Sn3SiS4Se4, ultrathin sheet
functional: HSE06@PBE
calculated band gap: 1.24 eV

Ti2Nb3CN4 (Immm), (010) slab, film thickness 4.3 Å
functional: GGA-PBEsol
calculated band gap: 0.00 eV